DFT results

PBEsol with a finer k-mesh on r2SCAN+rVV10 geometries predicts that a wurtzite Al0.67Sc0.33N(0001) film sandwiched between two Pt(111) electrodes under short-circuit boundary conditions (8 cation planes thick, ordered alloy with zigzag chains of the rarer cation, fcc Pt strained to fit the film, abrupt single-domain model, with 1 N removed and 1 O added for each outermost cation at its top interface) (remark: not checked against measurements) has an energy difference between the polarities (polarized up minus down) of 0.04 J/m².

DD-r2SCAN predicts that Ag_{In} in zinc-blende indium monophosphide (in its lowest form at each charge) has a lowest principal value of the elastic dipole (positive if it expands the crystal) (charge -1, Fermi level at the valence band top) of -6.5 eV, a middle principal value of the elastic dipole (positive if it expands the crystal) (charge -1, Fermi level at the valence band top) of -0.2 eV and a highest principal value of the elastic dipole (positive if it expands the crystal) (charge -1, Fermi level at the valence band top) of -0.2 eV.

HSE06 (partly with r2SCAN force constants) + T-matrix and Boltzmann transport predicts that Zn_{In} in cubic diindium trioxide (C2-symmetric In site, charge +3, 2 unpaired electrons, no free-carrier scattering, 1e20 defects/cm³) (remark: the same calculation in r2SCAN missed its lab check on dopants that give free carriers; the defect's scattering is probably a little low; leaves out scattering by the defect's spin or reorientation; rough, as an atom is too loosely held to be harmonic) has a lattice thermal conductivity at 300 K (with only the defect's force-constant change) of 8.49 W/(m K).

r2SCAN gives an O atom (bonded to 2 Ga and 1 Zn; to 2 Ga and 2 Zn without the defect; 2.44 Å from the defect) at an O vacancy with one H 3.7 Å away (charge -1; as H on metal; the missing O was bonded to 1 In, 1 Ga and 2 Zn; the metals nearest to the vacant site are Zn at 1.6 Å, In at 2.0 Å, In at 2.2 Å, Zn at 2.3 Å and Ga at 3.0 Å) in amorphous In-Ga-Zn-O (In:Ga:Zn = 4:2:3) (remark: not checked against measurements; a learned potential made the glass; it may ionize in a larger cell; metals trap two of the electrons, and in HSE06 such forms are almost never as stable as charge +1; without the cell's charged background, about 0.2 eV higher per unit of positive charge; with the core hole its sign may differ) an initial-state O 1s binding-energy shift (relative to its element's mean in the defect-free film) of 0.23 eV and an initial-state O 1s binding-energy shift (relative to the same atom without the defect) of -0.56 eV.

LC-ωPBE-D3(BJ)/SMD//B3LYP-D4 with no outer waters predicts that the aqueous conversion of [Cd(C2H8N2)(OH)(H2O)2]⁺ (distorted trigonal bipyramidal, singlet, ligand bound by 2 amine N) to [Cd(C2H8N2)(OH)(H2O)]⁺ (tetrahedral, singlet, ligand bound by 2 amine N) (balanced by liquid water; ligand, in any protonation state: ethylenediamine) (remark: not checked against measurements) has a standard Gibbs energy change at 25 °C of -6.9 kJ/mol.

LDA predicts that rutile TiO2 with 2 Ti replaced by Al and 1 oxygen vacancy in a supercell of 8 formula units (lowest arrangement found, (110) film strained 50% of the way to the lattice of SnO2, space group Cm) (remark: not checked against measurements; the film keeps a shear from its dopants' order) has a strain imposed on the film's plane through the basal lattice constant (positive if tensile) of 2.45 % and a strain imposed on the film's plane through lattice constant c (positive if tensile) of 4.52 %.

HSE06 ΔSCF on r2SCAN+rVV10 geometries gives an O atom (bonded to C, and to Al of the surface) of intact adsorbed acetic acid on bare (1-102) surface of α-Al2O3 (coverage 0.82 per nm²) (remark: not checked against measurements; at best metastable, as a reacted form is lower) a core-level O 1s binding-energy shift (relative to O bonded to C in gaseous AcOH) of -1.22 eV.

RPBE on r2SCAN geometries predicts that interstitial Na in Ni3Si [Pm-3m] (remark: not checked against measurements; it pushes an atom of Ni off its site) has a solution energy (against bulk Na) of 5.57 eV.

transition-state theory on r2SCAN+rVV10 predicts that the reaction O-TiF3* + H2O → O-TiF2(OH)* + HF (co-reactant's ligand exchange; following O-H* + TiF4 → O-TiF3* + HF; the grafted Ti is bonded to one O and one OH of the surface) on hydroxylated anatase TiO2(001), with 4.7 terminal OH per nm² (1.28 nm² cell) (remark: this method missed its lab check on barriers; the products lie above the transition state) has a log10 of the rate constant of crossing the barrier in s⁻¹ (from the adsorbed state, 300 °C) of 5.6 and a log10 of the rate constant of crossing the barrier in s⁻¹ (from the adsorbed state, 400 °C) of 6.5.

r2SCAN gives a nearest-neighbor N_{S}–Cl_{S} pair in 2H-moly disulfide (2H polytype, at the measured lattice, charge -1, Cs symmetry, atom: the defect's N, with 3 Mo as neighbours) an on-site force constant (stiffest axis, with all other atoms held) of 17.5 eV/Å², an on-site force constant (middle axis, with all other atoms held) of 16.2 eV/Å² and an on-site force constant (softest axis, with all other atoms held) of 13.8 eV/Å².

PBEsol on r2SCAN+rVV10 geometries gives the Rh(111)/Pca2_1-Hf0.5Zr0.5O2(111)/Rh(111) junction in short circuit (6 cation planes thick, ordered alloy, fcc Rh strained to fit the film, abrupt single-domain model, polarization counted from cubic fluorite, with 1/2 O added for each outermost cation at its top interface, at the top electrode) (remark: the same calculation in r2SCAN+rVV10 missed its lab check; includes any change in the interface's bonding) a change in the electron barrier on polarization switching (pointing away from the electrode minus toward it) of -0.18 eV.

B3LYP-D4/C-PCM predicts that the first intermediate in the cleavage of the Si–Ge bond of the SiGe cluster model SiH(GeH3)2-GeH3 by NH2O⁻ in water (3 further explicit waters, etchant at 1 mol/L, associative path; at this point: adduct) has a Si-Ge distance (bond to the leaving group) of 2.399 Å, a Si-O distance (new bond) of 1.881 Å and an angle between the new bond and the bond to the leaving group of 95 degrees.

r2SCAN+rVV10 gives a GaS homobilayer, both layers in the same orientation, stacked AbbA AbbA (at +4% biaxial strain, sites lettered from the bottom, anions in capitals) (remark: not checked against measurements) an energy relative to AbbA BccB stacking of 75.76 meV per unit cell and an interlayer spacing between the facing atomic planes of 3.863 Å.

r2SCAN predicts that an ordered alloy with Ir on 1 of 8 Ti sites in TiN [Fm-3m] (neutral Ti7IrN8 cell of symmetry Fm-3m, in tension along [100], other stresses relaxed) has a volume change (at 12.5% tensile strain) of 6.3 %, a volume change (at 15% tensile strain) of 8.1 %, a volume change (at 17.5% tensile strain) of 9.9 %, a volume change (at 20% tensile strain) of 11.7 %, a volume change (at 22.5% tensile strain) of 13.4 % and a volume change (at 25% tensile strain) of 15.2 %.

r2SCAN ΔSCF predicts that a nearest-neighbor La_{Hf}–C_{O} pair in hafnium zirconate (HfZrO4) [#7] (polar orthorhombic phase, Hf and Zr in alternate (001) planes, charge +1, on the O site with 2 Hf at 2.12 to 2.24 Å and 2 Zr at 2.15 to 2.26 Å, atom: C with 2 O at 1.49 to 1.50 Å, 2 Zr at 2.16 to 2.36 Å, 1 Hf at 2.48 Å and 1 La at 2.77 Å, part of the defect) (remark: such values missed their lab check) has a core-level C 1s binding-energy shift (relative to C on O's site at charge -2) of 5.68 eV, an initial-state part of the C 1s shift (relative to C on O's site at charge -2) of 5.11 eV and a final-state (screening) part of the C 1s shift (relative to C on O's site at charge -2) of 0.57 eV.

r2SCAN ΔSCF predicts that an O atom (neighbours Ga at 1.84 Å (which has 4 O), Ga at 1.90 Å (5 O), In at 2.13 Å (5 O)) in indium gallium oxide (amorphous, 1 In per 5 Ga) (defect-free, quenched sample 5) (remark: not checked against measurements; a learned potential made the glass) has a core-level O 1s binding-energy shift (relative to its element's mean in the defect-free film) of 0.16 eV.